r2SCAN+rVV10 predicts that Y2H2Br3Cl [P3m1] has a mean electron mass of 1.60 electron masses.